Computed values

We ran DFT-r2SCAN on LaPbAlNbO6 [F-43m] (-1% biaxial strain in the (111) plane) and found that its atomic volume is 12.0 Å3/atom. We ran DFT-PBE on monoclinic Pb6C5Ge [#8] and found that its atomic volume is 21.1 Å3/atom.